Computed values

transition-state theory on PBE0-D3(BJ) gives the gas-phase reaction Al(vinyl)Cl2 → AlHCl2 + C2H2 (remark: not checked against measurements; the saddle lies below the separated products) a common logarithm of the unimolecular rate coefficient in the high-pressure limit (s⁻¹), 200 °C of -10.3, a common logarithm of the unimolecular rate coefficient in the high-pressure limit (s⁻¹), 300 °C of -6.1 and a common logarithm of the unimolecular rate coefficient in the high-pressure limit (s⁻¹), 400 °C of -3.2.
transition-state theory on PBE0-D3(BJ) predicts that the gas-phase reaction MoHCl3(PMe3)2 → MoCl2(PMe3)2 + HCl (remark: not checked against measurements; the products need a change of spin) has a common logarithm of the unimolecular rate coefficient in the high-pressure limit (s⁻¹), 200 °C of -6.5, a common logarithm of the unimolecular rate coefficient in the high-pressure limit (s⁻¹), 300 °C of -3.0 and a common logarithm of the unimolecular rate coefficient in the high-pressure limit (s⁻¹), 400 °C of -0.5.
transition-state theory on CCSD(T)//PBE0-D3(BJ) predicts that the gas-phase reaction AsH2(NEtMe) → AsH2(NHMe) + C2H4 (remark: not checked against measurements) has a common logarithm of the unimolecular rate coefficient in the high-pressure limit (s⁻¹), 200 °C of -16.9, a common logarithm of the unimolecular rate coefficient in the high-pressure limit (s⁻¹), 300 °C of -11.6 and a common logarithm of the unimolecular rate coefficient in the high-pressure limit (s⁻¹), 400 °C of -7.8.
transition-state theory on PBE0-D3(BJ) predicts that the gas-phase reaction Pb(OEt)2 → Pb(OH)(OEt) + C2H4 (remark: not checked against measurements) has a common logarithm of the unimolecular rate coefficient in the high-pressure limit (s⁻¹), 200 °C of -13.5, a common logarithm of the unimolecular rate coefficient in the high-pressure limit (s⁻¹), 300 °C of -8.8 and a common logarithm of the unimolecular rate coefficient in the high-pressure limit (s⁻¹), 400 °C of -5.4.
transition-state theory on r2SCAN-D4//PBE0-D3(BJ) gives the gas-phase reaction SiH3(NHtBu) → SiH3(NH2) + Me2C=CH2 (remark: not checked against measurements) a common logarithm of the unimolecular rate coefficient in the high-pressure limit (s⁻¹), 200 °C of -15.6, a common logarithm of the unimolecular rate coefficient in the high-pressure limit (s⁻¹), 300 °C of -10.4 and a common logarithm of the unimolecular rate coefficient in the high-pressure limit (s⁻¹), 400 °C of -6.8.
transition-state theory on PBE0-D3(BJ) gives the gas-phase reaction SnH3(SH) → SnH2 + H2S (remark: not checked against measurements) a common logarithm of the unimolecular rate coefficient in the high-pressure limit (s⁻¹), 200 °C of -5.8, a common logarithm of the unimolecular rate coefficient in the high-pressure limit (s⁻¹), 300 °C of -2.4 and a common logarithm of the unimolecular rate coefficient in the high-pressure limit (s⁻¹), 400 °C of 0.0.
transition-state theory on ωB97M-V predicts that the gas-phase reaction Pb(OEt)4 → Pb(OH)(OEt)3 + C2H4 (remark: not checked against measurements) has a common logarithm of the unimolecular rate coefficient in the high-pressure limit (s⁻¹), 200 °C of -13.5, a common logarithm of the unimolecular rate coefficient in the high-pressure limit (s⁻¹), 300 °C of -8.7 and a common logarithm of the unimolecular rate coefficient in the high-pressure limit (s⁻¹), 400 °C of -5.3.
transition-state theory on PBE0-D3(BJ) gives the gas-phase reaction Ga(NMe2)3 → GaH(NMe2)2 + MeN=CH2 (remark: not checked against measurements) a common logarithm of the unimolecular rate coefficient in the high-pressure limit (s⁻¹), 200 °C of -7.2, a common logarithm of the unimolecular rate coefficient in the high-pressure limit (s⁻¹), 300 °C of -3.5 and a common logarithm of the unimolecular rate coefficient in the high-pressure limit (s⁻¹), 400 °C of -1.0.
transition-state theory on ωB97M(2)//PBE0-D3(BJ) predicts that the gas-phase reaction InCl2(NHMe) → InHCl2 + HN=CH2 (remark: not checked against measurements) has a common logarithm of the unimolecular rate coefficient in the high-pressure limit (s⁻¹), 200 °C of -6.0, a common logarithm of the unimolecular rate coefficient in the high-pressure limit (s⁻¹), 300 °C of -2.7 and a common logarithm of the unimolecular rate coefficient in the high-pressure limit (s⁻¹), 400 °C of -0.3.
transition-state theory on ωB97M-V//PBE0-D3(BJ) predicts that the gas-phase reaction ZrCl3(NHtBu) → ZrCl3(NH2) + Me2C=CH2 (remark: not checked against measurements) has a common logarithm of the unimolecular rate coefficient in the high-pressure limit (s⁻¹), 200 °C of -14.3, a common logarithm of the unimolecular rate coefficient in the high-pressure limit (s⁻¹), 300 °C of -9.2 and a common logarithm of the unimolecular rate coefficient in the high-pressure limit (s⁻¹), 400 °C of -5.7.
transition-state theory on ωB97M-V//PBE0-D3(BJ) predicts that the gas-phase reaction Nb(NtBu)(NEt2)3 → Nb(NtBu)H(NEt2)2 + EtN=CHMe (remark: not checked against measurements; the saddle lies below the separated products) has a common logarithm of the unimolecular rate coefficient in the high-pressure limit (s⁻¹), 200 °C of -5.2, a common logarithm of the unimolecular rate coefficient in the high-pressure limit (s⁻¹), 300 °C of -2.0 and a common logarithm of the unimolecular rate coefficient in the high-pressure limit (s⁻¹), 400 °C of 0.2.
transition-state theory on CCSD(T)//PBE0-D3(BJ) predicts that the gas-phase reaction SiH3(OEt) → SiH2 + EtOH (remark: not checked against measurements) has a common logarithm of the unimolecular rate coefficient in the high-pressure limit (s⁻¹), 200 °C of -22.0, a common logarithm of the unimolecular rate coefficient in the high-pressure limit (s⁻¹), 300 °C of -15.8 and a common logarithm of the unimolecular rate coefficient in the high-pressure limit (s⁻¹), 400 °C of -11.4.
transition-state theory on PBE0-D3(BJ) predicts that the gas-phase reaction BiH2(NHMe) → BiH3 + HN=CH2 (remark: not checked against measurements) has a common logarithm of the unimolecular rate coefficient in the high-pressure limit (s⁻¹), 200 °C of -17.9, a common logarithm of the unimolecular rate coefficient in the high-pressure limit (s⁻¹), 300 °C of -12.5 and a common logarithm of the unimolecular rate coefficient in the high-pressure limit (s⁻¹), 400 °C of -8.6.
transition-state theory on CCSD(T)//PBE0-D3(BJ) predicts that the gas-phase reaction ZnMe(NMe2) → ZnHMe + MeN=CH2 (remark: not checked against measurements) has a common logarithm of the unimolecular rate coefficient in the high-pressure limit (s⁻¹), 200 °C of -6.0, a common logarithm of the unimolecular rate coefficient in the high-pressure limit (s⁻¹), 300 °C of -2.5 and a common logarithm of the unimolecular rate coefficient in the high-pressure limit (s⁻¹), 400 °C of -0.1.
transition-state theory on r2SCAN-D4//PBE0-D3(BJ) predicts that the gas-phase reaction Bi(OEt)3 → BiH(OEt)2 + MeCHO (remark: not checked against measurements) has a common logarithm of the unimolecular rate coefficient in the high-pressure limit (s⁻¹), 200 °C of -2.6, a common logarithm of the unimolecular rate coefficient in the high-pressure limit (s⁻¹), 300 °C of 0.1 and a common logarithm of the unimolecular rate coefficient in the high-pressure limit (s⁻¹), 400 °C of 2.0.
transition-state theory on PBE0-D3(BJ)//ωB97M-V predicts that the gas-phase reaction SiH3(SiMe3) → SiH2 + SiHMe3 (remark: not checked against measurements; the saddle lies below the separated products) has a common logarithm of the unimolecular rate coefficient in the high-pressure limit (s⁻¹), 200 °C of -9.2, a common logarithm of the unimolecular rate coefficient in the high-pressure limit (s⁻¹), 300 °C of -4.5 and a common logarithm of the unimolecular rate coefficient in the high-pressure limit (s⁻¹), 400 °C of -1.3.
transition-state theory on PBE0-D3(BJ) predicts that the gas-phase reaction Ge(NEtMe)4 → Ge(NHMe)(NEtMe)3 + C2H4 (remark: not checked against measurements) has a common logarithm of the unimolecular rate coefficient in the high-pressure limit (s⁻¹), 200 °C of -16.2, a common logarithm of the unimolecular rate coefficient in the high-pressure limit (s⁻¹), 300 °C of -10.9 and a common logarithm of the unimolecular rate coefficient in the high-pressure limit (s⁻¹), 400 °C of -7.2.
transition-state theory on ωB97M(2)//PBE0-D3(BJ) predicts that the gas-phase reaction AsH2(tBu) → AsH + isobutane (remark: not checked against measurements; the products need a change of spin) has a common logarithm of the unimolecular rate coefficient in the high-pressure limit (s⁻¹), 200 °C of -9.2, a common logarithm of the unimolecular rate coefficient in the high-pressure limit (s⁻¹), 300 °C of -5.3 and a common logarithm of the unimolecular rate coefficient in the high-pressure limit (s⁻¹), 400 °C of -2.5.
transition-state theory on CCSD(T)//PBE0-D3(BJ) gives the gas-phase reaction Pb(OiPr)2 → Pb(OH)(OiPr) + propene (remark: not checked against measurements) a common logarithm of the unimolecular rate coefficient in the high-pressure limit (s⁻¹), 200 °C of -15.0, a common logarithm of the unimolecular rate coefficient in the high-pressure limit (s⁻¹), 300 °C of -10.0 and a common logarithm of the unimolecular rate coefficient in the high-pressure limit (s⁻¹), 400 °C of -6.5.
transition-state theory on CCSD(T)//ωB97M-V predicts that the gas-phase reaction NbEt5 → NbHEt4 + C2H4 (remark: not checked against measurements; the saddle lies below the separated products) has a common logarithm of the unimolecular rate coefficient in the high-pressure limit (s⁻¹), 200 °C of 1.1, a common logarithm of the unimolecular rate coefficient in the high-pressure limit (s⁻¹), 300 °C of 3.1 and a common logarithm of the unimolecular rate coefficient in the high-pressure limit (s⁻¹), 400 °C of 4.5.
transition-state theory on r2SCAN-D4//PBE0-D3(BJ) predicts that the gas-phase reaction W(OiPr)6 → WH(OiPr)5 + Me2CO (remark: not checked against measurements) has a common logarithm of the unimolecular rate coefficient in the high-pressure limit (s⁻¹), 200 °C of -9.8, a common logarithm of the unimolecular rate coefficient in the high-pressure limit (s⁻¹), 300 °C of -5.6 and a common logarithm of the unimolecular rate coefficient in the high-pressure limit (s⁻¹), 400 °C of -2.7.
transition-state theory on PBE0-D3(BJ) predicts that the gas-phase reaction TiCp2HMe → TiCp2 + CH4 (remark: not checked against measurements; the products need a change of spin) has a common logarithm of the unimolecular rate coefficient in the high-pressure limit (s⁻¹), 200 °C of 6.4, a common logarithm of the unimolecular rate coefficient in the high-pressure limit (s⁻¹), 300 °C of 7.5 and a common logarithm of the unimolecular rate coefficient in the high-pressure limit (s⁻¹), 400 °C of 8.3.
transition-state theory on ωB97M(2)//PBE0-D3(BJ) gives the gas-phase reaction Ti(nPr)(OMe)3 → TiH(OMe)3 + propene (remark: not checked against measurements) a common logarithm of the unimolecular rate coefficient in the high-pressure limit (s⁻¹), 200 °C of -3.8, a common logarithm of the unimolecular rate coefficient in the high-pressure limit (s⁻¹), 300 °C of -0.9 and a common logarithm of the unimolecular rate coefficient in the high-pressure limit (s⁻¹), 400 °C of 1.2.
transition-state theory on PBE0-D3(BJ) predicts that the gas-phase reaction BH2(NHtBu) → BH2(NH2) + Me2C=CH2 (remark: not checked against measurements) has a common logarithm of the unimolecular rate coefficient in the high-pressure limit (s⁻¹), 200 °C of -21.4, a common logarithm of the unimolecular rate coefficient in the high-pressure limit (s⁻¹), 300 °C of -15.1 and a common logarithm of the unimolecular rate coefficient in the high-pressure limit (s⁻¹), 400 °C of -10.6.
transition-state theory on CCSD(T)//PBE0-D3(BJ) gives the gas-phase reaction Zr(nPr)(NMe2)3 → ZrH(NMe2)3 + propene (remark: not checked against measurements) a common logarithm of the unimolecular rate coefficient in the high-pressure limit (s⁻¹), 200 °C of -1.7, a common logarithm of the unimolecular rate coefficient in the high-pressure limit (s⁻¹), 300 °C of 0.9 and a common logarithm of the unimolecular rate coefficient in the high-pressure limit (s⁻¹), 400 °C of 2.7.
transition-state theory on r2SCAN-D4//PBE0-D3(BJ) gives the gas-phase reaction TiHBr3 → TiBr2 + HBr (remark: not checked against measurements; the saddle lies below the separated products; the functionals disagree widely; the program warned about an electronic state; the products need a change of spin) a common logarithm of the unimolecular rate coefficient in the high-pressure limit (s⁻¹), 200 °C of -11.8, a common logarithm of the unimolecular rate coefficient in the high-pressure limit (s⁻¹), 300 °C of -7.2 and a common logarithm of the unimolecular rate coefficient in the high-pressure limit (s⁻¹), 400 °C of -4.0.
transition-state theory on r2SCAN-D4//PBE0-D3(BJ) gives the gas-phase reaction InMe2(NEtMe) → InHMe2 + MeN=CHMe (remark: not checked against measurements) a common logarithm of the unimolecular rate coefficient in the high-pressure limit (s⁻¹), 200 °C of -0.1, a common logarithm of the unimolecular rate coefficient in the high-pressure limit (s⁻¹), 300 °C of 2.2 and a common logarithm of the unimolecular rate coefficient in the high-pressure limit (s⁻¹), 400 °C of 3.8.
transition-state theory on PBE0-D3(BJ) predicts that the gas-phase reaction B(NiPr2)3 → B(NHiPr)(NiPr2)2 + propene (remark: not checked against measurements) has a common logarithm of the unimolecular rate coefficient in the high-pressure limit (s⁻¹), 200 °C of -17.7, a common logarithm of the unimolecular rate coefficient in the high-pressure limit (s⁻¹), 300 °C of -12.1 and a common logarithm of the unimolecular rate coefficient in the high-pressure limit (s⁻¹), 400 °C of -8.2.
transition-state theory on ωB97M-V//PBE0-D3(BJ) gives the gas-phase reaction Lu(NEt2)3 → LuH(NEt2)2 + EtN=CHMe (remark: not checked against measurements; the saddle lies below the separated products) a common logarithm of the unimolecular rate coefficient in the high-pressure limit (s⁻¹), 200 °C of 1.2, a common logarithm of the unimolecular rate coefficient in the high-pressure limit (s⁻¹), 300 °C of 4.6 and a common logarithm of the unimolecular rate coefficient in the high-pressure limit (s⁻¹), 400 °C of 6.5.
transition-state theory on CCSD(T)//PBE0-D3(BJ) gives the gas-phase reaction Zr(vinyl)(OMe)3 → ZrH(OMe)3 + C2H2 (remark: not checked against measurements) a common logarithm of the unimolecular rate coefficient in the high-pressure limit (s⁻¹), 200 °C of -8.4, a common logarithm of the unimolecular rate coefficient in the high-pressure limit (s⁻¹), 300 °C of -4.5 and a common logarithm of the unimolecular rate coefficient in the high-pressure limit (s⁻¹), 400 °C of -1.8.
transition-state theory on PBE0-D3(BJ) predicts that the gas-phase reaction IrHF2 → IrF + HF (remark: not checked against measurements; the saddle lies below the separated products; spin-orbit coupling is treated only roughly) has a common logarithm of the unimolecular rate coefficient in the high-pressure limit (s⁻¹), 200 °C of -7.2, a common logarithm of the unimolecular rate coefficient in the high-pressure limit (s⁻¹), 300 °C of -3.1 and a common logarithm of the unimolecular rate coefficient in the high-pressure limit (s⁻¹), 400 °C of -0.2.
transition-state theory on r2SCAN-D4//PBE0-D3(BJ) predicts that the gas-phase reaction SiH3(OEt) → SiH3(OH) + C2H4 (remark: not checked against measurements) has a common logarithm of the unimolecular rate coefficient in the high-pressure limit (s⁻¹), 200 °C of -13.4, a common logarithm of the unimolecular rate coefficient in the high-pressure limit (s⁻¹), 300 °C of -8.6 and a common logarithm of the unimolecular rate coefficient in the high-pressure limit (s⁻¹), 400 °C of -5.2.